Within WC, cubic perovskite CsHgF3 (Pm-3m) is found to have a K<sub>0</sub> of 58 GPa.
Within PET-OMat-S (machine-learned potential), ordered Si<sub>0.5</sub>Sn<sub>0.125</sub>Ge<sub>0.375</sub> (Fmm2, orthorhombic) is found to have a K<sub>0</sub> of 67 GPa.
MgCd<sub>2</sub>Zn<sub>3</sub>O<sub>6</sub> (P3m1, trigonal) was studied in PBE, where its K<sub>0</sub> equals 109 GPa.
AgCuAl<sub>2</sub> (Imm2, orthorhombic) was studied in PET-MAD-S 1.6 (machine-learned potential), where its K<sub>0</sub> equals 98 GPa.
TaNb (Pm-3m) was studied in r2SCAN, where its K<sub>0</sub> equals 192 GPa.
ordered CdTe<sub>0.75</sub>Se<sub>0.25</sub> (P-43m, cubic) was studied in bond-order (force field), where its K<sub>0</sub> equals 40 GPa.
Within MACE-MPA-0 (machine-learned potential), HfTiN (Cmmm) is found to have a K<sub>0</sub> of 210 GPa.
Zn<sub>2</sub>In<sub>2</sub>Se<sub>3</sub>S (P4/mmm, tetragonal) was studied in PET-OMat-S (machine-learned potential), where its K<sub>0</sub> equals 61 GPa.
Within EAM (force field), Al<sub>4</sub>Ni<sub>3</sub>Ag (R-3m, rhombohedral) (remark: doubtful: it relaxed to a cell whose proportions differ from the given one's by over 8%) is found to have a K<sub>0</sub> of 109 GPa.
Within PET-OMat-S (machine-learned potential), In<sub>4</sub>Ga<sub>2</sub>P<sub>3</sub>As<sub>3</sub> (Cm, monoclinic) is found to have a K<sub>0</sub> of 56 GPa.
Ti<sub>3</sub>CoPd<sub>2</sub>Ge<sub>3</sub> (Amm2, orthorhombic) was studied in PBE, where its K<sub>0</sub> equals 155 GPa.
Within PBE, normal spinel Mg<sub>2</sub>SnO<sub>4</sub> (Fd-3m, cubic) is found to have a K<sub>0</sub> of 135 GPa.